Calculated properties

| Formula | Symmetry | System | Theory | Remark | Result | measured |
|---|---|---|---|---|---|---|
| one chlorine atom introduced into the amorphous Ta36Si14N50 structure | - | in one cell, at the most stable site, with nearby atoms Ta 2.62, Ta 2.82, Si 2.86, N 2.87, N 2.89, N 2.90, Ta 2.95, Ta 2.97, Ta 3.25 Å away | r2SCAN | a most stable site has a host atom moved to another place, and a lower one may have been missed; a learned potential made the glass | vibrational frequency of Cl in the fixed host (lowest of three modes) 158 cm⁻¹; vibrational frequency of Cl in the fixed host (middle of three modes) 192 cm⁻¹; vibrational frequency of Cl in the fixed host (highest of three modes) 231 cm⁻¹ | - |
| NiSi2 | Fm-3m | freestanding 0.38 nm (110) film, 2-atomic-layer-thick film | RPBE on rescaled r²SCAN geometries | this method missed its lab check on elements' work functions | work function 4.36 eV | - |
| gaseous FeI2(CO)3 | - | name: tricarbonyldiiodoiron | B2GP-PLYP-D3(BJ)//ωB97X-D3(BJ) | not checked against measurements; a ground state's spin is unsure | adiabatic electron affinity 4.15 eV | - |
| lone Mo ad-atom directly on InP(110), with no layer in between | - | - | PBEsol | the same calculation in r2SCAN+rVV10 missed its lab check on metal adatoms; the adatom is metastable, as it's lower once it enters or rearranges the surface; it lies within the top layers, so is no ordinary adatom; functionals disagree on its spin | adsorption energy from the free atom (negative if bound) -3.909 eV | - |
| InGaZnO4 (amorphous, 6.9 surface OH per nm²) | - | C atom (bonded to H, 2 C and Mg; C-C 1.39 to 1.47 Å, C-Mg 2.56 Å) of intact adsorbed MgCp2, surface coverage 0.86 nm⁻² | HSE06 ΔSCF on r²SCAN+rVV10 geometries | not checked against measurements; one small patch, and a learned potential made the glass; the surface is metastable, as it has a lower form; partly dissociated, with a bond stretched by over 18%; a bond of the surface opens | core-level C 1s binding-energy shift (relative to C bonded to H, 2 C and Mg in gaseous MgCp2) -1.17 eV | - |
| hydroxylated m-HfO2(001) with 7.6 bridging OH/nm² | - | band of the rock of CH3 bonded to Si (mixed with the antisymmetric Si-C stretch of CH3 bonded to Si; the 2nd highest in wavenumber of 3 such; 2 modes per cell) at the reacting site after the step O-H* + SiMe3(NMe2) → O-SiMe3* + HNMe2, supercell cross-section 1.1 nm² | r²SCAN+rVV10 | such values missed their lab check in r2SCAN+rVV10; the product may have lower forms | harmonic wavenumber (intensity-weighted mean) 763 cm-1; harmonic wavenumber with D in place of H 621 cm-1 | - |
| β-N4Si3 | - | vanadium-on-silicon substitution, total magnetic moment 1 μB for q = 0 and 2 μB for q = -1 | HISS + one-dimensional multiphonon theory with HSE06 coupling | other routes probably dominate; depends on where the coupling is taken; such values missed their lab check badly, and real capture can be far faster | direct multiphonon capture cross-section at 300 K (hole capture at charge -1) 2.7e-21 cm² | - |
| polar orthorhombic (Pca21) HfO2 with Er on 6.25% of the cation sites and compensating vacancies on 1.56% of the O sites | - | stress-free, one quasi-random Hf30Er2O63 cell, uniform polarization reversal through the tetragonal structure | r²SCAN+rVV10 | not checked against measurements; the tetragonal structure is distorted | switching barrier 66.6 meV per formula unit; energy of the reversed state relative to the start, with the dopants left in place 15.8 meV per formula unit; spontaneous polarization (half the charge switched along c) 49.5 μC/cm² | - |
| HfO2/SiO2 on Si(001) (model 2) | - | O atom (bonded to 5 Hf at 2.11 to 2.82 Å; 3.6 Å into the amorphous HfO2 from the SiO2/HfO2 interface nearest the channel's lower face) in a stack | HSE06 | one small model of the interface | intrinsic-atomic-orbital (IAO) charge of O (ground state) -0.84 e | - |
| diamond cubic Si | - | substitutional technetium, lowest formation energy configuration for each q | r2SCAN | - | transition level above valence band (0/-1) 0.19 eV; pressure coefficient of the transition level's height above the valence band (0/-1) -10 meV/GPa; pressure coefficient of the transition level's depth below the conduction band (0/-1) -7 meV/GPa | Si (Fd-3m): defect level below the conduction band = 0.07 eV (for Tc, acceptor) |
| Mo(110) (clean surface) | - | MoCl5 adsorbed on a full inhibitor layer of HCOOH (bound by HCOOH → CHO2* + ½ H2; 7.2 per nm²), 1.54 nm² supercell, gas pressure 10 Pa | transition-state theory on rev-vdW-DF2//r²SCAN+rVV10 | not checked against measurements; each molecule is taken to wait as the bound ion; the adsorbed precursor is ionized, so this holds only at about one per cell; with estimated vibrations | log10 of the equilibrium fractional coverage by the intact molecule, ignoring reactions (400 °C) -3.4 | - |
| an extra Cu atom in amorphous Ta3N5 | - | charge +1, Fermi level at mid-gap, mean over cells' lowest sites | DD-PBE0 on r²SCAN geometries | not checked against measurements; a learned potential made the glass | solution energy (against a free Cu atom) -3.82 eV | - |
| Au2Nb | P6/mmm | - | RPBE + Boltzmann transport with electron-phonon scattering | the same calculation in r2SCAN missed its lab check on Hall coefficients for a constant mean free path; the lattice has imaginary phonons at 295 K in one or more functionals; so anisotropic that a polycrystal's value can lie far from the mean | ordinary weak-field Hall coefficient at 295 K (negative if electron-like) (field along a) 2.31 ×10⁻¹⁰ m³/C; ordinary weak-field Hall coefficient at 295 K (negative if electron-like) (field along c) 16.5 ×10⁻¹⁰ m³/C; ordinary weak-field Hall coefficient at 295 K (negative if electron-like) (averaged over directions) 7.04 ×10⁻¹⁰ m³/C; phonon-limited Hall mobility at 295 K (from the means over directions) 29 cm²/(V s) | - |
| a free-standing (010) film of 6 cation layers cut from polar orthorhombic (Pca21) ZrO2 | - | polar axis c, with 2 H2O taken up on each face per 27 Å² cell | r²SCAN+rVV10 | not checked against measurements | spacing between cation layers 1 and 2 (counted from the surface, mean of both faces) 2.323 Å; spacing between cation layers 2 and 3 (counted from the surface, mean of both faces) 2.705 Å; spacing between cation layers 3 and 4 (counted from the surface, mean of both faces) 2.349 Å | - |
| bare Ru(0001) | - | full inhibitor layer of 3-hexyne (bound by hexyne → C6H9* + ½ H2), 1.57 nm² cell, 3.2 molecules per nm² | r²SCAN+rVV10 | this method missed its lab check on layers' densities and losses | mean reaction energy per molecule -2.70 eV; reaction energy of putting back the most weakly held molecule -1.44 eV | - |
| dehydrated amorphous SiO2 with strained, exposed Si sites and 1.4 free OH/nm² | - | C atom (in C2H4; bonded to 2 H and C, and to O of the surface) of reacted C2H4 (inserted into a surface Si-O bond), surface coverage 0.69 nm⁻² | r²SCAN ΔSCF on r²SCAN+rVV10 geometries | not checked against measurements; one small patch, and a learned potential made the glass; the surface is metastable, as it has a lower form; other products may be lower | core-level C 1s binding-energy shift (relative to C bonded to 2 H and C in gaseous C2H4) 1.56 eV; initial-state part of the C 1s shift (relative to C bonded to 2 H and C in gaseous C2H4) 2.47 eV; final-state (screening) part of the C 1s shift (relative to C bonded to 2 H and C in gaseous C2H4) -0.91 eV | - |
| amorphous indium gallium zinc oxide with an atomic ratio of In:Ga:Zn = 3:2:1 | - | O atom (bonded to 3 In and 1 Ga; 3.38 Å from the defect) at an O vacancy holding one H (charge +1; as H on metal; the missing O was bonded to 2 In and 2 Ga; nearest metals In at 2.0 Å, Ga at 2.3 Å, In at 2.3 Å, Ga at 2.4 Å and In at 2.9 Å) | LAK on r²SCAN geometries | such values missed their lab check; a learned potential made the glass; the sign means little, as η is near 1 | quadrupole coupling C_Q of ¹⁷O -2.72 MHz | - |
| Pca2₁ Hf0.5Zr0.5O2 with 6.25% Ti on the cation sites | - | (001) film, biaxial strain ε = +1%, one quasi-random cation arrangement in a Hf15Zr15Ti2O64 cell | r²SCAN+rVV10 | not checked against measurements | lattice constant a 5.295 Å; lattice constant b 5.069 Å; lattice constant c 5.024 Å | - |
| otherwise hydrogen-saturated 2×1 germanium (001) surface | - | band of the antisymmetric deformation of GeH3 bonded to Ge (2 modes per cell) at the reacting site before the step GeH3* → GeH* + H2(g) (at the two atoms of one dimer (Ge-GeH3 and Ge-H)), supercell cross-section 2.6 nm² | PBEsol | - | harmonic wavenumber (intensity-weighted mean) 842 cm-1 | - |
| w-AlN | - | phosphorus-on-aluminum substitution, charge 0, atom: P with 3 N at 1.78 Å, part of the defect | PBEsol ΔSCF on r²SCAN geometries | such values missed their lab check, which had only other elements | core-level P 2p binding-energy shift (relative to P on Al's site at charge +2) -3.08 eV | - |
| SiBrI3/MoSi2(10-11) (hexagonal phase, Si termination) | - | - | detailed balance with unit sticking on optB88-vdW//rev-vdW-DF2 | the same calculation in rev-vdW-DF2 missed its lab check on binding energies | log10 of the desorption rate constant in s⁻¹ (200 °C) 9.1; log10 of the desorption rate constant in s⁻¹ (300 °C) 10.5; log10 of the desorption rate constant in s⁻¹ (400 °C) 11.4 | - |
| amorphous indium gallium zinc oxide with an atomic ratio of In:Ga:Zn = 1:1:2 | - | O atom (neighbours Ga at 1.89 Å (which has 4 O), Zn at 2.07 Å (5 O), In at 2.21 Å (6 O), In at 2.34 Å (4 O); 3.55 Å from the defect) at an O vacancy holding one H (charge 0; as H on metal; the missing O was bonded to 1 In and 3 Zn; nearest metals Zn at 1.7 Å, In at 1.9 Å, Zn at 2.1 Å, Zn at 2.6 Å and Zn at 3.5 Å) | HSE06 on r²SCAN geometries | not checked against measurements; a learned potential made the glass; it may ionize in a larger cell; this form is never the stable one in HSE06 | isotropic ¹⁷O hyperfine coupling -87.0 MHz; principal ¹⁷O hyperfine value (smallest in size) -75.0 MHz; principal ¹⁷O hyperfine value (middle in size) -76.0 MHz; principal ¹⁷O hyperfine value (largest in size) -109 MHz | - |
| isolated neutral H–Ir diatomic system | - | collision: head-on, energy: CM frame, electronic state: lowest found | scalar-relativistic MP2 | not checked against measurements | distance of closest approach (at 300 eV) 0.3728 Å; distance of closest approach (at 1000 eV) 0.2243 Å; distance of closest approach (at 3000 eV) 0.1307 Å | - |
| gas-phase reaction InH2Ph → InH2 + Ph | - | - | a collision-limit estimate on PBE0-D3(BJ) | not checked against measurements | log10 of an upper bound on the high-pressure rate constant in s⁻¹ (200 °C) -14.9; log10 of an upper bound on the high-pressure rate constant in s⁻¹ (300 °C) -9.2; log10 of an upper bound on the high-pressure rate constant in s⁻¹ (400 °C) -5.2 | - |